Computed values

With r2SCAN meta-GGA, we obtain for an In atom (bonded to 5 O; to 6 O without the defect; 2.44 Å from the defect) at an O vacancy (charge +2; the missing O was bonded to 2 In and 2 Ga; nearest metals In at 2.2 Å, Ga at 2.2 Å, Ga at 2.3 Å, In at 2.4 Å and In at 3.0 Å) in amorphous oxide with a metal composition of In:Ga:Zn = 3:2:1 (remark: such values missed their lab check, which had only other elements; a learned potential made the glass; includes a lasting rearrangement of the glass) a ¹¹⁵In quadrupole coupling C_Q (eQV_zz/h) of 154 MHz and a quadrupole asymmetry parameter η of 0.52.